| Crystal | Case | Functional | Remark | Result |
|---|---|---|---|---|
| C2H4 on amorphous Si3N4 bearing NH2 and NH at 4.3 and 4.3 per nm², respectively | undissociated, 0.86 molecules/nm² | r2SCAN+rVV10 | one small patch, and a learned potential made the glass; the surface is metastable, as it has a lower form; at best metastable, as a reacted form is lower in r2SCAN+rVV10 | surface preparation energy (distortion to the adsorption geometry) 0.01 eV; adsorbate deformation energy 0.00 eV; interaction energy of the strained adsorbate and surface in the distortion/interaction analysis -0.35 eV; nonlocal correlation contribution to the adsorption energy (dispersion) -0.16 eV; zero-point energy change upon adsorption (ΔZPE) 0.04 eV; ω_max of the adsorbate (harmonic) 3208 cm^-1 |
| SiH2(NEt2)2 adsorbed on Si(100)-(2×1), with one F on each dimer atom | undissociated, 0.42 molecules/nm² | r2SCAN+rVV10 | - | surface preparation energy (distortion to the adsorption geometry) 0.07 eV; adsorbate deformation energy 0.04 eV; interaction energy of the strained adsorbate and surface in the distortion/interaction analysis -0.75 eV; nonlocal correlation contribution to the adsorption energy (dispersion) -0.46 eV |
| SiMe2Cl2 adsorbed on α-cristobalite SiO2(101) with 2.4 OSiMe3 and 2.4 OH per nm² | undissociated, 0.61 molecules/nm² | r2SCAN+rVV10 | one of several forms of this termination | surface preparation energy (distortion to the adsorption geometry) 0.06 eV; adsorbate deformation energy 0.00 eV; interaction energy of the strained adsorbate and surface in the distortion/interaction analysis -0.48 eV; nonlocal correlation contribution to the adsorption energy (dispersion) -0.36 eV |
| Hf(NEtMe)4 adsorbed on a free monolayer of MoS2 | undissociated, 0.72 molecules/nm² | r2SCAN+rVV10 | - | surface preparation energy (distortion to the adsorption geometry) 0.00 eV; adsorbate deformation energy 0.06 eV; interaction energy of the strained adsorbate and surface in the distortion/interaction analysis -0.91 eV; nonlocal correlation contribution to the adsorption energy (dispersion) -0.73 eV |
| Ti(NMe2)4 adsorbed on bare amorphous InGaZnO4 | undissociated, 0.86 molecules/nm² | r2SCAN+rVV10 | one small patch, and a learned potential made the glass; at best metastable, as a reacted form is lower in r2SCAN+rVV10 | surface preparation energy (distortion to the adsorption geometry) 1.30 eV; adsorbate deformation energy 2.10 eV; interaction energy of the strained adsorbate and surface in the distortion/interaction analysis -6.88 eV; nonlocal correlation contribution to the adsorption energy (dispersion) -0.94 eV |
| NF3 on bare C-type (bixbyite) Y2O3(111) | undissociated, 0.52 molecules/nm² | r2SCAN+rVV10 | at best metastable, as a reacted form is lower in r2SCAN+rVV10 | surface preparation energy (distortion to the adsorption geometry) 0.01 eV; adsorbate deformation energy 0.03 eV; interaction energy of the strained adsorbate and surface in the distortion/interaction analysis -0.55 eV; nonlocal correlation contribution to the adsorption energy (dispersion) -0.20 eV; zero-point energy change upon adsorption (ΔZPE) 0.02 eV; ω_max of the adsorbate (harmonic) 1065 cm^-1 |
| tBuOH adsorbed on hydroxylated anatase TiO2(001), with 4.7 terminal OH per nm² | coverage 0.78 per nm², intact | r2SCAN+rVV10 | the real surface's reconstruction is left out | surface preparation energy (distortion to the adsorption geometry) 0.22 eV; adsorbate deformation energy 0.03 eV; interaction energy of the strained adsorbate and surface in the distortion/interaction analysis -1.18 eV; nonlocal correlation contribution to the adsorption energy (dispersion) -0.22 eV |
| ZnMe2 adsorbed on bare monoclinic ZrO2(-111) | coverage 0.75 per nm², intact | r2SCAN+rVV10 | - | surface preparation energy (distortion to the adsorption geometry) 0.24 eV; adsorbate deformation energy 0.49 eV; interaction energy of the strained adsorbate and surface in the distortion/interaction analysis -1.95 eV; nonlocal correlation contribution to the adsorption energy (dispersion) -0.38 eV |
| AlMe3 adsorbed on TiN(111), with a full layer of F in the places of the next N | undissociated, 1.08 molecules/nm² | r2SCAN+rVV10 | an idealized termination | surface preparation energy (distortion to the adsorption geometry) 0.08 eV; adsorbate deformation energy 0.09 eV; interaction energy of the strained adsorbate and surface in the distortion/interaction analysis -0.71 eV; nonlocal correlation contribution to the adsorption energy (dispersion) -0.36 eV |
| bis(1,4-di-tert-butyl-1,4-diazabutadiene)cobalt adsorbed on hydroxylated α-Al2O3(0001), with 15.3 bridging OH per nm² | undissociated, 0.73 molecules/nm² | r2SCAN+rVV10 | - | surface preparation energy (distortion to the adsorption geometry) 0.02 eV; adsorbate deformation energy 0.07 eV; interaction energy of the strained adsorbate and surface in the distortion/interaction analysis -1.15 eV; nonlocal correlation contribution to the adsorption energy (dispersion) -0.83 eV |
| CoCp2 adsorbed on a free monolayer of h-BN | undissociated, 0.74 molecules/nm² | r2SCAN+rVV10 | - | surface preparation energy (distortion to the adsorption geometry) 0.01 eV; adsorbate deformation energy 0.00 eV; interaction energy of the strained adsorbate and surface in the distortion/interaction analysis -0.46 eV; nonlocal correlation contribution to the adsorption energy (dispersion) -0.30 eV |
| SiBr4/H/Si0.5Ge0.5(100)-(2×1) with 1 ML H, i.e. one H per surface dimer atom | undissociated, 0.82 molecules/nm² | r2SCAN+rVV10 | one random arrangement of the alloy | surface preparation energy (distortion to the adsorption geometry) 0.01 eV; adsorbate deformation energy 0.00 eV; interaction energy of the strained adsorbate and surface in the distortion/interaction analysis -0.39 eV; nonlocal correlation contribution to the adsorption energy (dispersion) -0.33 eV; zero-point energy change upon adsorption (ΔZPE) 0.01 eV; ω_max of the adsorbate (harmonic) 485 cm^-1 |